{"compound": "ZrCp(NMe2)3 adsorbed on bare CoSi2(111), ending in a Si-Co-Si trilayer", "system": "molecular adsorbate, areal density 0.91 nm⁻²", "method": "rev-vdW-DF2", "remark": "not checked against measurements", "energy of adsorption, negative when adsorption is favorable [eV]": -2.25}
{"compound": "V_O defect in amorphous In-Ga-Zn oxide, In/Ga/Zn = 2/3/1", "system": "174-atom cell, configuration 2", "method": "HISS + transition-state theory with r²SCAN prefactors", "remark": "a learned potential made the glass; not checked against measurements; the highest saddle's energy is only estimated; corrected for the glass's own relaxation", "E_a of defect diffusion in charge state +2, 100–400 °C [eV]": 2.23, "log10 of the diffusion pre-exponential factor D_0 in cm²/s, charge state +2, 100 to 400 °C": -1.1}
{"compound": "hydroxylated monoclinic HfO2(-111), with 2.3 terminal OH and 2.3 bridging OH per nm²", "system": "surface Hf atom (bonded to 6 O, and to Co of the adsorbate; 1.6 Å below the adsorbate-free surface's top heavy atom) beside intact adsorbed CoCp(CO)2, coverage 0.76 per nm²", "method": "r²SCAN ΔSCF on r²SCAN+rVV10 geometries", "remark": "its lab check passed, but had no case like this; a bond of the surface opens; less sure for a transition metal in a compound", "Hf 4f7/2 BE shift from the substrate line (initial-state part only) [eV]": 0.25}
{"compound": "Ba-substituted polar orthorhombic ZrO2 with Ba on 3.12% of cation sites and 1.56% of the O sites vacant to compensate it", "system": "(111) film, +2% epitaxial strain, one Zr31BaO63 SQS supercell", "method": "r²SCAN+rVV10", "remark": "not checked against measurements", "average clamped static dielectric constant": 27.9, "out-of-plane static dielectric constant at fixed strain": 26.5, "average high-frequency dielectric constant ε_∞": 5.01, "static relative permittivity ε_r along the long axis a at constant strain": 23.1, "low-frequency dielectric constant along [010], clamped cell": 29.3, "ε_33^S (static, polar axis c)": 31.3}
{"compound": "Ga2O3 in the amorphous phase", "system": "O atom (bonded to 3 Ga; 4.00 Å from the defect) at an O vacancy holding one H (charge -1; as H on metal; the missing O was bonded to 3 Ga; nearest metals Ga at 1.6 Å, Ga at 1.9 Å, Ga at 2.4 Å, Ga at 3.2 Å and Ga at 3.5 Å)", "method": "r²SCAN", "remark": "such values missed their lab check; a learned potential made the glass; metals trap two of the electrons, and in HSE06 such forms are almost never as stable as charge +1", "electric quadrupole coupling constant C_Q of the O-17 nucleus [MHz]": 4.92, "asymmetry η_Q of the quadrupole coupling tensor": 0.20}
{"compound": "low-density amorphous InGaZnO4 (4.75 g/cm³)", "system": "O atom (bonded to 1 In, 1 Ga and 1 Zn; 3.67 Å from the defect) at interstitial H (charge -1; as H on metal; nearest metals Ga at 1.5 Å, Ga at 3.6 Å, Ga at 3.6 Å and Zn at 3.9 Å)", "method": "LAK on r²SCAN geometries", "remark": "such values missed their lab check; a learned potential made the glass; usually not the lowest form at this charge", "electric quadrupole coupling constant C_Q of the O-17 nucleus [MHz]": 3.27}
{"compound": "Al(CH3)2ClI on Al-terminated θ-CuAl2(001) with 8.2 preadsorbed Cl atoms per nm²", "system": "simulation cell of 1.46 nm² in the surface plane", "method": "rev-vdW-DF2", "remark": "the surface itself rearranges; the layer rearranges into a higher form than its reference, and a lower one may exist", "q_ads (Bader) [e]": -0.67, "adsorbate-induced work function change [eV]": -0.16, "highest harmonic vibrational frequency of the adsorbate [cm^-1]": 3022}
{"compound": "dissociation of adsorbed SiCl2SiCl3 into adsorbed SiCl3 and SiCl2 on the Si-terminated Mo3Si(110) surface", "method": "harmonic transition-state theory on r²SCAN+rVV10//rev-vdW-DF2", "remark": "the same calculation in rev-vdW-DF2 missed its lab check on barriers", "log10 of the rate constant of the forward reaction in s⁻¹ at 200 °C": 8.1, "log10 of the rate constant of the forward reaction in s⁻¹ at 300 °C": 8.9, "log10 of the rate constant of the forward reaction in s⁻¹ at 400 °C": 9.5, "lg(k_rev/s⁻¹) at 300 °C, site-normalised, unit coverages": 3.7}
{"compound": "Al2O3 on GaN(0001)", "system": "Ga atom (bonded to 1 H at 1.54 Å and 3 N at 1.96 to 1.97 Å; 0.9 Å into the GaN from the interface at the Ga face (0001) of GaN) in a stack", "method": "HSE06 ΔSCF", "remark": "atoms' shifts narrowly missed their lab check; one small model of the interface; the glass has partly ordered", "Ga 2p chemical shift from the average binding energy in the bulk-like region of the GaN [eV]": -0.31}
{"compound": "amorphous Al2O3 with 7.2 F per nm²", "system": "reaction [C6H7N]* + MoO2Cl2 → [C6H7N]·MoO2Cl2 at a full inhibitor layer of aniline (bound by aniline → aniline*; 0.9 per nm²), 1.11 nm² cell, gas at 10 Pa", "method": "transition-state theory on ωB97M-V//r²SCAN+rVV10", "remark": "not checked against measurements; one patch of a glass that a learned potential made; the slab has a lower form; with estimated vibrations", "log10(r_net / s⁻¹) per site at 250 °C, competing reactions neglected": -9.1, "log10(r_net / s⁻¹) per site at 400 °C, competing reactions neglected": -6.0, "log10(r_net / s⁻¹) per site at 550 °C, competing reactions neglected": -4.2}
{"compound": "gas-phase reaction ZrCp(OtBu)3 → ZrCp(OH)(OtBu)2 + Me2C=CH2", "method": "transition-state theory on r²SCAN-D4//PBE0-D3(BJ)", "remark": "not checked against measurements", "log10 k∞ (s⁻¹) at 200 °C": -12.2, "log10 k∞ (s⁻¹) at 300 °C": -7.8, "log10 k∞ (s⁻¹) at 400 °C": -4.7}
{"compound": "amorphous In-Zn mixed oxide with a molar In-to-Zn ratio of 1:2", "system": "H atom (neighbours Zn at 1.69 Å (which has 3 O), In at 1.87 Å (4 O); nearest O at 2.77 and 2.78 Å) at an O vacancy holding two H (charge +2; as one H on metal and a hydroxyl; the missing O was bonded to 2 In and 2 Zn; nearest metals Zn at 2.0 Å, In at 2.1 Å, In at 2.6 Å, Zn at 3.0 Å and Zn at 3.0 Å)", "method": "r²SCAN", "remark": "such values missed their lab check, which had only other elements; a learned potential made the glass", "²H quadrupole coupling constant C_Q [MHz]": 0.058, "asymmetry η_Q of the quadrupole coupling tensor": 0.37}
{"compound": "splitting of surface-bound Pt(CH2CHCH2) into one platinum adatom and adsorbed CH2CHCH2 on the silicon-terminated (011) face of PtSi (unit-cell edges b < a < c)", "method": "harmonic transition-state theory on optB88-vdW//rev-vdW-DF2", "remark": "the same calculation in rev-vdW-DF2 missed its lab check on barriers", "log10 of the rate constant of the forward reaction in s⁻¹ at 200 °C": 7.2, "log10 of the rate constant of the forward reaction in s⁻¹ at 300 °C": 8.1, "log10 of the rate constant of the forward reaction in s⁻¹ at 400 °C": 8.7, "lg(k_rev/s⁻¹) at 300 °C, site-normalised, unit coverages": 11.8}
{"compound": "amorphous In-Ga-Zn oxide (In:Ga:Zn = 2:2:1)", "system": "O atom (of a hydroxyl; neighbours In at 2.17 Å (which has 5 O), In at 2.30 Å (6 O), In at 2.52 Å (6 O); H at 0.992 Å; 0.99 Å from the defect) at interstitial H (charge -1; as a hydroxyl; nearest metals In at 2.6 Å, Ga at 2.7 Å, In at 2.8 Å, In at 2.9 Å and In at 2.9 Å)", "method": "LAK ΔSCF on r²SCAN geometries", "remark": "a learned potential made the glass; the structure isn't a minimum in HSE06; metals trap two of the electrons, and in HSE06 such forms are almost never as stable as charge +1; includes a lasting rearrangement of the glass; without the cell's charged background, about 0.2 eV higher per unit of positive charge", "core-electron binding energy shift ΔCEBE of O 1s from the O mean in the defect-free film [eV]": 0.72}
{"compound": "elementary step CO2* → CO* + O* on CO-precovered Rh(111) (9.9 CO/nm²)", "system": "simulation cell of 1.01 nm² in the surface plane", "method": "RPBE//rev-vdW-DF2", "remark": "not checked against measurements", "reaction energy E_rxn, non-interacting separate adsorbates [eV]": 0.86}
{"compound": "diamond (C)", "system": "Sr_C center", "method": "r²SCAN", "remark": "this charge state isn't settled", "Sr–C nearest-neighbour bond length for charge +2 [Å]": 1.93, "Sr displacement from the ideal lattice site, charge state +2 [Å]": 0.30, "Sr–C nearest-neighbour bond length for charge +1 [Å]": 1.99, "Sr displacement from the ideal lattice site, charge state +1 [Å]": 0.11, "Sr–C nearest-neighbour bond length for charge 0 [Å]": 1.90, "Sr displacement from the ideal lattice site, charge state 0 [Å]": 0.30}
{"compound": "Cl2 adsorbed on hydroxylated anatase TiO2(001), with 4.7 terminal OH per nm²", "system": "coverage 0.78 per nm², intact", "method": "r²SCAN+rVV10", "remark": "the real surface's reconstruction is left out", "adsorbate net charge from Bader analysis [e]": -0.06, "vacuum energy level shift on adsorption [eV]": 0.13}
{"compound": "wurtzite Al0.75Sc0.25N co-doped with Mg (4.17% of cation sites) and Zr (4.17% of cation sites)", "system": "stress-free, Al32Sc12Zr2Mg2N48 SQS supercell, one configuration", "method": "r²SCAN+rVV10", "c-axis longitudinal speed of sound under open-circuit conditions [km s⁻¹]": 8.90}
{"compound": "wurtzite GaN co-doped with Zn (16.7% of cation sites) and Hf (16.7% of cation sites)", "system": "(0001) film, -2% epitaxial strain, one Ga32Zn8Hf8N48 SQS supercell", "method": "DFT-LDA", "remark": "not checked against measurements", "κ_⊥ (static, perpendicular to c, fixed strain)": 10.71, "clamped static relative permittivity along the c axis": 12.48}
{"compound": "gas-phase ion-pair formation e⁻ + PhEt → Ph⁻ + C2H5⁺ + e⁻", "system": "parent molecule: ethylbenzene", "method": "CCSD(T)//ωB97X-D3(BJ)", "remark": "not checked against measurements", "thermodynamic threshold energy at 0 K [eV]": 11.32}
{"compound": "an isolated pair of neutral Rb and Tc atoms", "system": "lowest electronic state found, head-on collision, by centre-of-mass energy", "method": "scalar-relativistic Hartree-Fock", "remark": "not checked against measurements", "turning-point distance for a collision energy of 3000 eV [Å]": 0.4654}
{"compound": "F on O's site in amorphous In-Ga oxide (In:Ga = 1:2)", "system": "at an O site originally bonded to Ga at 1.87 Å, Ga at 1.88 Å, Ga at 2.04 Å, Fermi level at the conduction band minimum, against ½F2 and ½O2", "method": "HSE06 (relaxed in HSE06)", "remark": "a learned potential made the glass; not checked against measurements; one site in one model", "energy of formation for charge state +1 [eV]": -0.14, "energy of formation for charge state -1 [eV]": 1.09}
{"compound": "In-Ga-Zn oxide (amorphous, 10:1:1 metal atomic ratio)", "system": "In atom (neighbours O at 2.00, 2.10, 2.20, 2.22 and 2.30 Å; nearest metal In at 3.18 Å; 2.34 Å from the defect) at an O vacancy (charge +1; the missing O was bonded to 3 In and 1 Ga; nearest metals Ga at 1.9 Å, In at 2.3 Å, In at 2.5 Å, In at 2.8 Å and In at 3.5 Å)", "method": "LAK on r²SCAN geometries", "remark": "a learned potential made the glass; this form is never the stable one in HSE06", "s-channel spin population in the atom's projector augmented-wave sphere [electrons]": 0.003, "p component of the local spin magnetization in the PAW sphere [electrons]": 0.014, "d spin density integrated over the atom's PAW sphere [electrons]": 0.010}
{"compound": "F–Au pair (neutral atoms, isolated)", "system": "lowest-energy electronic solution found, head-on encounter, energy as E_CM", "method": "scalar-relativistic PBE0", "remark": "not checked against measurements", "turning-point distance for a collision energy of 1 eV [Å]": 1.514, "turning-point distance for a collision energy of 3 eV [Å]": 1.454, "turning-point distance for a collision energy of 10 eV [Å]": 1.328, "turning-point distance for a collision energy of 30 eV [Å]": 1.161, "turning-point distance for a collision energy of 100 eV [Å]": 0.936, "turning-point distance for a collision energy of 300 eV [Å]": 0.720}
{"compound": "In-Ga-Zn oxide (amorphous, 1:2:1 metal atomic ratio)", "system": "O atom (bonded to 2 In and 2 Ga; 2.62 Å from the defect) at interstitial H (charge -1; as H on metal; nearest metals Zn at 1.6 Å, In at 1.9 Å, Ga at 2.8 Å, In at 2.9 Å and In at 2.9 Å)", "method": "r²SCAN", "remark": "not checked against measurements; a learned potential made the glass; usually not the lowest form at this charge; without the cell's charged background, about 0.2 eV higher per unit of positive charge; with the core hole its sign may differ", "ΔE_B(O 1s, initial state) with respect to the pristine-film O average [eV]": -0.35, "defect-induced initial-state shift in the O 1s binding energy of the same atom [eV]": -0.31}
{"compound": "Sn adatom on substrate-free graphene with a nanopore of four missing atoms (one C and its three nearest neighbours)", "method": "HSE06+rVV10 on r²SCAN+rVV10 geometries", "remark": "the same calculation in r2SCAN+rVV10 missed its lab check", "binding energy at the most stable site, relative to the free atom (positive = bound) [eV]": 2.44, "energy of the most strongly bound site measured from the adatom state on the pristine sheet [eV]": -1.98}
{"compound": "gas-phase reaction BEt3 + H2S → BEt2(SH) + C2H6", "method": "transition-state theory on ωB97M(2)//PBE0-D3(BJ)", "remark": "not checked against measurements; the barrier from the reactants' complex may be much higher", "log10 of the pseudo-first-order rate constant in s⁻¹ at 100 Pa of co-reactant and 200 °C": -7.6, "log10 of the pseudo-first-order rate constant in s⁻¹ at 100 Pa of co-reactant and 300 °C": -5.9, "log10 of the pseudo-first-order rate constant in s⁻¹ at 100 Pa of co-reactant and 400 °C": -4.6}
{"compound": "Al", "space_group": "Fm-3m", "system": "H_i center, p(H2) = 1 bar, compound formation neglected", "method": "RPBE on rescaled r²SCAN geometries", "log10 of the equilibrium concentration of dissolved H in atoms per host atom at 100 °C": -15.6, "log10 of the equilibrium concentration of dissolved H in atoms per host atom at 400 °C": -10.0, "log10 of the equilibrium concentration of dissolved H in atoms per host atom at 800 °C": -7.3}
{"compound": "Cl replacing Si at the (103)[010] STGB in C11b MoSi2", "system": "ground-state solute position, one solute per 0.99 nm² of boundary", "method": "r²SCAN", "shortest Cl–Mo interatomic distance involving the solute [Å]": 2.48, "shortest Cl–Si interatomic distance involving the solute [Å]": 2.54, "Bader charge of solute Cl [e]": -0.75, "Voronoi cell volume of the Cl solute [Å^3]": 14.6}
{"compound": "gas-phase reaction SiH3Me → SiHMe + H2", "method": "PBE0-D3(BJ)", "imaginary frequency of the transition state (absolute value) [cm^-1]": 1051, "shortest Si-H distance in the transition state (breaking bond) [Å]": 1.535, "longest Si-H distance in the transition state (breaking bond) [Å]": 1.661, "TS H-H distance (new bond) [Å]": 1.094}
{"compound": "AlSb", "system": "Co_i center", "method": "r²SCAN+rVV10", "remark": "a lower state may be missing; this charge state isn't settled", "Co local moment for q = +1 (PAW sphere) [μB]": 1.84, "Co local moment for q = -2 (PAW sphere) [μB]": 0.72}
{"compound": "surface reaction (CH3)3CNH2(ads) + O(ads) → CH3C(CH2)(CH3)NH2(ads) + OH(ads) on W(110)", "method": "harmonic transition-state theory on rev-vdW-DF2", "remark": "this method missed its lab check on barriers", "log10 of the forward reaction rate per site in s⁻¹ at unit coverages and 200 °C": -2.0, "log10 of the forward reaction rate per site in s⁻¹ at unit coverages and 300 °C": 0.5, "log10 of the forward reaction rate per site in s⁻¹ at unit coverages and 400 °C": 2.2, "lg(k_rev/s⁻¹) at 300 °C, site-normalised, unit coverages": 6.6}